Calculated properties

A Na–Na defect pair (Na_{Zn}–Na_{Zn}) in wurtzite ZnO (P63mc) (charge -1, spin 1/2, about Cs symmetry, nucleus: Na with 4 O at 2.14 to 2.27 Å, part of the defect, 2.27 Å from the atom with the most spin) was studied in PBEsol on HSE06 geometries (remark: another electronic state than HSE06's), where its ²³Na NQCC equals 2.73 MHz and its Voronoi atomic spin population ρ equals 0.000 electrons.
A Na–N defect pair (Na_{Mg}–N_{O}) in B1 MgO (charge 0, spin 1, about C2v symmetry, nucleus: Na with 5 O at 2.15 to 2.22 Å and 1 N at 2.24 Å, part of the defect, 2.24 Å from the atom with the most spin) was studied in HSE06, where its ²³Na NQCC equals 2.32 MHz, its η_EFG equals 0.16, its Voronoi atomic spin population ρ equals 0.022 electrons, its s-projected spin magnetization within the atom's PAW sphere equals 0.001 electrons and its p-orbital spin population in the atom's PAW sphere equals 0.005 electrons.
Within DD-PBE0 on HSE06 geometries, a Na–Hf defect pair (Na_{i}–Hf_{Si}) in low quartz (SiO2) (charge 0, spin 1/2, about C1 symmetry, nucleus: Na with 6 O at 2.12 to 2.47 Å, part of the defect, 3.2 Å from the atom with the most spin) (remark: this charge is never the stable one) is found to have a ²³Na NQCC of -5.42 MHz and a Voronoi atomic spin population ρ of 0.005 electrons.